Calculated properties

formula & space group & case & theory & remark & result \\
\hline
alpha-quartz SiO$_{2}$ & P3$_{2}$21 & complex of a lithium interstitial defect and carbon replacing silicon, charge -1, atom: Li with 3 O at 1.74 to 2.32 Å, part of the defect & PBEsol ΔSCF on r2SCAN geometries & such values missed their lab check, which had only other elements & core-level Li 1s binding-energy shift (relative to interstitial Li at charge +1) -4.13 eV \\
B4 ZnO & - & complex of a missing oxygen atom and lithium replacing zinc, charge -1, atom: Li with 3 O at 1.90 to 1.91 Å, part of the defect & PBEsol ΔSCF on r2SCAN geometries & such values missed their lab check, which had only other elements & core-level Li 1s binding-energy shift (relative to Li on Zn's site at charge -1) 0.47 eV \\
InGaZnO$_{4}$ & P2/m & complex of lithium replacing zinc and a gallium-on-zinc antisite, Ga and Zn ordered in rows, charge 0, atom: Li with 5 O at 1.93 to 2.46 Å, part of the defect & r2SCAN ΔSCF & such values missed their lab check, which had only other elements & core-level Li 1s binding-energy shift (relative to Li on Zn's site at charge -1) 0.41 eV; initial-state part of the Li 1s shift (relative to Li on Zn's site at charge -1) 0.41 eV; final-state (screening) part of the Li 1s shift (relative to Li on Zn's site at charge -1) 0.00 eV \\
monoclinic HfO2 & P21/c & Li on Hf's site, charge -1, atom: Li with 5 O at 1.94 to 2.30 Å, part of the defect & r2SCAN ΔSCF & such values missed their lab check, which had only other elements & core-level Li 1s binding-energy shift (relative to Li on Hf's site at charge -3) 0.50 eV; initial-state part of the Li 1s shift (relative to Li on Hf's site at charge -3) 0.52 eV; final-state (screening) part of the Li 1s shift (relative to Li on Hf's site at charge -3) -0.02 eV \\
c-Si & - & complex of a lithium interstitial defect and aluminum on a lattice site, charge 0, atom: Li with 1 Al at 2.44 Å and 9 Si at 2.48 to 2.78 Å, part of the defect & HSE06 ΔSCF on r2SCAN geometries & such values missed their lab check, which had only other elements; one k-point can split like atoms by about 0.3 eV & core-level Li 1s binding-energy shift (relative to interstitial Li at charge +1) -0.52 eV \\
bixbyite In2O3 & Ia-3 & Li on In's site, charge 0, on the In site with 6 O at 2.13 to 2.23 Å, atom: Li with 6 O at 2.10 to 2.24 Å, part of the defect & PBEsol ΔSCF on r2SCAN geometries & such values missed their lab check, which had only other elements & core-level Li 1s binding-energy shift (relative to Li on In's site at charge -2) 0.51 eV \\